Computed values

| crystal | symmetry | functional | remark | energy of mixing from SrYF5 and BaYF5 in the Immm structure [meV/atom] |
|---|---|---|---|---|
| Y2SrBaF10 | C2/m | LDA | doubtful: it includes the strain energy of another functional's geometry | -10.61 |